DFT results

- neutral Ca atom interacting with a neutral Nb atom in vacuum, different orbitals for different spins, lowest state found: scalar-relativistic r2SCAN ⟨S²⟩ value at R = 1.2 Å 3.76, ⟨S²⟩ value at R = 1.3 Å 3.76, ⟨S²⟩ value at R = 1.4 Å 3.77, ⟨S²⟩ value at R = 1.5 Å 3.77, ⟨S²⟩ value at R = 1.6 Å 3.78, ⟨S²⟩ value at R = 1.8 Å 8.80
- Ge(100)-(2×1):H, one H per surface dimer atom, reaction Ge-H* + SiMe3(NMe2) → Ge-SiMe3* + HNMe2 (ligand exchange on a hydrogen-ended surface), surface cell area 1.28 nm²: r2SCAN+rVV10 formed Si-Ge bond length in the final state (FS) 2.40 Å
- polar orthorhombic (Pca21) Hf0.5Zr0.5O2, stress-free, one quasi-random Hf16Zr16O64 cell: r2SCAN+rVV10 (remark: not checked against measurements) VRH bulk modulus 221 GPa, modulus of rigidity (Hill average) 116 GPa
- gaseous W(O)Me2, name: dimethyloxotungsten: binary-encounter-Bethe (BEB) theory on Hartree-Fock orbitals with an ωB97M-V threshold (remark: not checked against measurements; Hartree-Fock's electronic state may differ from DFT's; a ground state's spin is unsure) Maxwell-averaged electron ionisation rate coefficient ⟨σv⟩ at T_e = 2 eV 4.1e-16 m³/s, Maxwell-averaged electron ionisation rate coefficient ⟨σv⟩ at T_e = 3 eV 2.9e-15 m³/s, Maxwell-averaged electron ionisation rate coefficient ⟨σv⟩ at T_e = 5 eV 1.7e-14 m³/s, Maxwell-averaged electron ionisation rate coefficient ⟨σv⟩ at T_e = 10 eV 8.6e-14 m³/s